Calculated properties

Formula & Space group & Case & Functional & Remark & Result \\
\hline
(110)-oriented TiTa surface & Pm-3m & film thickness 6.9 Å & PBE & - & average nearest-neighbor distance ⟨dNN⟩ 2.740 Å; film thickness (nucleus to nucleus) 4.472 Å; shortest interatomic contact 2.710 Å \\
ordered Ta0.5Nb0.5P & Imm2 & neutral niobium antisite on the tantalum site (NbTa), in-plane biaxial strain of -2%, (001)-oriented ({001} in the tetragonal setting), supercell size 36 atoms, elemental reference states & PBEsol & doubtful: it includes the strain energy of another functional's geometry & formation energy E_f -0.15 eV \\
ordered K0.75Rb0.25TaO3 & C2 & - & PBEsol & - & D_calc 5.842 g/cm³; average nearest-neighbor distance ⟨dNN⟩ 2.067 Å; a-axis length 9.616 Å; b 8.452 Å; c-axis lattice parameter 7.858 Å; conventional unit cell angle β 95.38 deg \\
ordered In0.75Ga0.25Te0.5Se0.5 & P3m1 & neutral indium antisite on the gallium site (InGa), supercell size: 32 atoms, reference: pure elements & r²SCAN+D3(BJ) & doubtful: it includes the strain energy of another functional's geometry & formation energy E_f 0.00 eV \\